Computed values

Compound, Space group, Theory, Formation energy per atom [eV per atom]
LiBa2Sn6, P-3m1, PBEsol, -0.52
orthorhombic Ti3CAs, #63, r2SCAN, -1.03
monoclinic CsNbOBr4, #5, HSEsol, -1.65
MgIn2Te4, I-4, r2SCAN+rVV10, -0.61
tetragonal SbCl4F, #82, r2SCAN+D4, -1.21
monoclinic Ni11NbO8(BO3)4, #6, r2SCAN+U, -1.75
monoclinic La4RhO7, #12, r2SCAN, -3.19
orthorhombic Fe3B4, #71, r2SCAN, -0.16
trigonal Mg2HgO3, #164, r2SCAN, -2.00
orthorhombic YRh3Si2, #74, r2SCAN, -1.13
IrSbSe4, P-1, r2SCAN+rVV10, -0.25
tetragonal FeOF, #84, r2SCAN+U, -2.12
monoclinic CoP2O6, #15, r2SCAN, -2.10
Th2Pt3Al5, Cmc21, r2SCAN, -1.03
orthorhombic ScVO3, #62, r2SCAN+U, -3.20
rhombohedral UHf4C5, #166, r2SCAN, -0.91
Mg2GaPN4, Pmn21, HSE06, -0.87
hexagonal BaZnOSe, #186, r2SCAN, -1.97
Ta3Si2, P4/mbm, r2SCAN, -0.60
orthorhombic HfNiSi, #62, r2SCAN, -0.92
tetragonal CuCd2AlS4, #82, r2SCAN, -0.88
CaNi3(CO3)4, R32, r2SCAN+U, -1.74
monoclinic CaCu, #11, r2SCAN, -0.11
hexagonal Sc5Ru3, #193, r2SCAN, -0.45
orthorhombic LiMgFeO3, #44, r2SCAN+U, -2.31
cubic In4SnSe4, #205, r2SCAN, -0.61
tetragonal ZrRh2Cu, #123, r2SCAN, -0.65
Bi2FeO6, P321, r2SCAN+U, -1.23
MnPtAl, P63/mmc, r2SCAN, -0.83
half-Heusler ScAuSn, #216, r2SCAN, -0.85
monoclinic Cu2CdGeTeS3, #8, HSE06, -0.45
tetragonal PbHo2O2, #139, HSE06, -2.71